Computed values

Calculations on a neutral La vacancy defect (Vac_La) in Ir2La4Te (R-3m) (lanthanum-rich environment) with r²SCAN+rVV10 yield a ΔEf of 3.14 eV.
Calculations on a neutral O vacancy defect (Vac_O) in zirconium germanate (I4_1/a) (oxygen-rich environment) with r²SCAN yield a ΔEf of 4.40 eV.
Calculations on a neutral Pb vacancy in KPb2BiSe4 (R-3m) (Pb-rich) with r²SCAN yield a ΔEf of 3.04 eV.
Calculations on a neutral O vacancy defect (Vac_O) in W4HfMg9Li2O24 (R3) (oxygen-rich environment) with r²SCAN+U yield a ΔEf of 5.90 eV.
With r²SCAN+rVV10, we obtain for a neutral Hg vacancy defect (Vac_Hg) in HgRaTe2 (I4/mcm) (mercury-rich environment) a ΔEf of 1.96 eV.
With r²SCAN+U, we obtain for a neutral O vacancy in NaCa5Cr4Si5O20(AsO4) (I-4c2) (O-rich) a ΔEf of 3.25 eV.
With r²SCAN, we obtain for a neutral O vacancy defect (Vac_O) in sinhalite (AlMgBO4) (oxygen-rich environment) a ΔEf of 6.94 eV.
Calculations on a neutral S vacancy defect (Vac_S) in Cd2Ca7Se3S6 (P-3m1) (sulfur-rich environment) with r²SCAN+rVV10 yield a ΔEf of 5.45 eV.
Calculations on a neutral O vacancy in Sr2La2Cu3O10 (I4/mmm) (O-rich) with r²SCAN yield a ΔEf of 0.35 eV.
With r²SCAN+U, we obtain for a neutral Ni vacancy defect (Vac_Ni) in FeNi19O20 (P-1) (nickel-rich environment) a ΔEf of 0.57 eV.
Calculations on a neutral S vacancy defect (Vac_S) in La3BaS4 (P6_3/mmc) (sulfur-rich environment) with r²SCAN+rVV10 yield a ΔEf of 5.37 eV.
Calculations on a neutral Cu vacancy defect (Vac_Cu) in Au4Cu (R-3m) (copper-rich environment) with r²SCAN yield a ΔEf of 0.55 eV.
With HSE, we obtain for a neutral O vacancy defect (Vac_O) in NbBa2TlO6 (R-3) (oxygen-rich environment) a ΔEf of 2.30 eV.
Calculations on a neutral I vacancy defect (Vac_I) in Sc2CoSbI2 (P3m1) (iodine-rich environment) with r²SCAN+rVV10 yield a ΔEf of 3.26 eV.
Calculations on a neutral O vacancy in CoSc2O4 (P4122) (O-rich) with r²SCAN+U yield a ΔEf of 6.33 eV.
With r²SCAN, we obtain for a neutral Se vacancy defect (Vac_Se) in GdTlSe2 (P6_3/mmc) (selenium-rich environment) a ΔEf of 4.32 eV.